Computed values

Formula, System, Theory, Remark, log10(k/s⁻¹) from the adsorbed state at 250 °C
amorphous SiO2 surface with an OH density of 4.1 nm⁻², "reaction O-H* + RuCpEt(CO)2 → O-Ru(C5H5)(CO)2* + C2H6 (RuCpEt(CO)2 = dicarbonyl(cyclopentadienyl)(ethyl)ruthenium) at a full inhibitor layer of (dimethylamino)trimethylsilane (bound by SiMe3(NMe2) + H* → SiC3H9* + C2H7N; 2.8 per nm²), less one molecule per cell,, 1.45 nm² surface unit cell, gas-phase pressure of 10 Pa", transition-state theory on optB88-vdW//r2SCAN+rVV10, not checked against measurements; a spectator ligand has slipped on or left its metal; one patch of a glass that a learned potential made; the slab has a lower form; with estimated vibrations, -12.1
amorphous Si3N4 with 4.3×10¹⁴ cm⁻² NH2 and 4.3×10¹⁴ cm⁻² NH, "reaction [C2H3O2]* + Ru(dmbd)(CO)3 → [C2H3O2]Ru(dmbd)(CO)2* + CO (Ru(dmbd)(CO)3 = tricarbonyl(2,3-dimethylbutadiene)ruthenium) at a full inhibitor layer of acetic acid (bound by AcOH + NH2* → C2H3O2* + NH3; 4.3 per nm²), 1.16 nm² surface unit cell, gas-phase pressure of 10 Pa", transition-state theory on ωB97M-V//r2SCAN+rVV10, "not checked against measurements; from a constrained structure, not a true saddle; its edge-sharing tetrahedra may be unusually reactive; one patch of a glass that a learned potential made; the slab has a lower form; the true top may be higher; with estimated vibrations", -6.9